Within r2SCAN on HSE06 geometries, a native C interstitial complexed with a substitutional Ge atom in C in #227 (charge +1, spin 1/2, about C1 symmetry, nucleus: C with 4 C at 1.47 to 1.58 Å, 2.24 Å from the atom with the most spin, mean of 2 alike) (remark: in a test radical the isotropic part was over 25% off the all-electron value) is found to have a ¹³C Fermi contact term a of 25.8 MHz and a dipolar ¹³C hyperfine coupling constant T (A∥ = a_iso + 2T) of 3.42 MHz.